First-principles data

| Crystal | Symmetry | Functional | Result |
|---|---|---|---|
| K2Mn3O7 | P-1 | r2SCAN+U | enthalpy of formation -1.94 eV per atom |
| C₂₄H₃₂FeN₂O₁₀ | P1̄ | r2SCAN+rVV10 | net spin moment 0.06 μB/atom |
| Ba2ScWO6 | C2/m | r2SCAN+U | electron density-of-states effective mass 2.5 mₑ; NC (300 K) 1e+20 cm⁻³; ΔE to next CB (same spin) 0.04 eV; hole effective mass 2.3 mₑ; hole density-of-states effective mass 5.2 mₑ; valence band effective density of states Nv at 300 K 3e+20 cm⁻³ |
| Al1 Br4 H4 N1 | I4₁/a | r2SCAN+rVV10 | enthalpy of formation -0.89 eV per atom |
| Hg4 Li5 Pb1 | P4/mmm | r2SCAN | calculated band-gap energy 0.00 eV |
| Ag1 Hg1 S1 | C2/m | r2SCAN+rVV10 | average volume of silver atoms by Bader partitioning 20.7 Å3; average volume of mercury atoms by Bader partitioning 25.4 Å3; average volume of sulfur atoms by Bader partitioning 23.0 Å3 |
| Al1 Ge3 Ni4 Sc2 | P4̄m2 | r2SCAN | electric field gradient Vzz at Sc 2.01 ×10²¹ V/m²; Sc-site field-gradient asymmetry parameter 0.68; absolute value of eQV_zz/h at the scandium nucleus 10.7 MHz; highest nuclear quadrupole resonance frequency of scandium 2.17 MHz; electric field gradient Vzz at Al -1.60 ×10²¹ V/m²; Al-site field-gradient asymmetry parameter 0.00 |
| Br6 Er1 Rb1 Sr1 | P3̄1c | r2SCAN+rVV10 | in-plane (ab) electron effective mass 3.5 mₑ; electron effective mass along c 16 mₑ |
| BaB12H12 | P31c | r2SCAN | avg. Bader charge (Ba) 1.62 e; avg. Bader charge (B) 0.50 e; avg. Bader charge (H) -0.64 e |
| Na2 Ni1 O2 | Cmc2₁ | r2SCAN+U | electron density-of-states effective mass 11 mₑ; NC (300 K) 9.3e+20 cm⁻³; energy difference between the first and second conduction bands 0.00 eV; hole effective mass 3.6 mₑ; hole density-of-states effective mass 14 mₑ; valence band effective density of states Nv at 300 K 1.4e+21 cm⁻³ |
| YBi(BO3)2 | R-3 | r2SCAN | per-atom electron population of the occupied Y(4d) states 1.1; mean energy of the filled yttrium 4d states measured from the valence band edge -3.66 eV; per-atom electron population of the occupied Bi(6s) states 1.9; mean energy of the filled bismuth 6s states measured from the valence band edge -8.16 eV; per-atom electron population of the occupied Bi(6p) states 1.2; mean energy of the filled bismuth 6p states measured from the valence band edge -4.27 eV |
| Ta2Be17 | R-3m | r2SCAN | average volume per atom 8.8 Å^3/atom |